When the aqueous oxidation of the Cd-S bond of Cd(OH)(H2O)2-SH (a cluster model of CdS) by H2O2 (3 further explicit waters, etchant at 1 mol/L, multistep oxidation) is calculated with ωB97M-V/SMD//B3LYP-D4 (remark: this method missed its lab check; probably too high, as this functional overestimates saddles with a long O-O bond; includes the metal's uptake of water; the metal may hold too few waters), the TS2 electronic energy relative to the reactant asymptote, concerted S-O formation, Cd-S and O-O cleavage with H transfer is 50.2 kJ mol⁻¹.

When the Si(GeH3)3-H cluster modelling SiGe, with its Si-H bond oxidized by H2O2 + NH3 in aqueous solution (1 mol dm⁻³ preassociated etchant, 3 further water molecules treated explicitly, oxidation in more than one elementary step) is calculated with ωB97M-V/SMD//B3LYP-D4 (remark: this method missed its lab check; probably too high, as this functional overestimates saddles with a long O-O bond), the ΔE(TS2) relative to separated reactants, H-O formation with Si-H and O-O cleavage and H transfer is 66.1 kJ mol⁻¹.

When acid hydrolysis of the Ge-Ge bond of GeH(GeH3)2-GeH3 with H3O⁺ in aqueous solution (germanium cluster model) (3 extra explicit H2O, [etchant] = 1 M, dissociative mechanism) is calculated with ωB97M-V/SMD//B3LYP-D4 (remark: this method missed its lab check; no saddle was found, so a constrained structure stands in for it), the relative electronic energy of TS2 (Ge–O bond forming, separated reactants = 0) is 88.1 kJ mol⁻¹.

When the aqueous reaction of water with the GeS2 model cluster GeH2(OH)-SGeH3 that breaks the Ge–S bond (pure water, 3 explicit water molecules added, via the associative pathway) is calculated with ωB97M-V/SMD//B3LYP-D4 (remark: this method missed its lab check; no saddle was found, so a constrained structure stands in for it), the electronic energy of the second transition state (Ge–S bond breaking) with respect to the isolated reactants is 40.3 kJ mol⁻¹.

We ran ωB97M-V/SMD//B3LYP-D4 on Sn–O bond cleavage in Sn(OH)-OSnOH (a cluster model of SnO) by HF in aqueous solution (3 added explicit waters, c(etchant) = 1 mol/L, via initial addition of the new group to the metal) (remark: this method missed its lab check; no saddle was found, so a constrained structure stands in for it; includes the metal's uptake of water; the metal may hold too few waters; forms with a further bridge, which can be much lower, were left out) and found that its electronic energy of the second transition state (Sn–O bond breaking) with respect to the isolated reactants is -133.9 kJ mol⁻¹.

When acidic Al–P hydrolysis (cluster: AlCl2(H2O)-PH2, model for: AlP, etchant: aq. H3O⁺) (hydrolysis reaction, 3 additional explicit waters, etchant concentration 1 mol/L) is calculated with ωB97M-V/SMD//B3LYP-D4 (remark: this method missed its lab check; the vibrations don't confirm a saddle; includes the metal's uptake of water; the metal may hold too few waters), the electronic energy of the second transition state (Al–P bond breaking) with respect to the isolated reactants is -140.8 kJ mol⁻¹.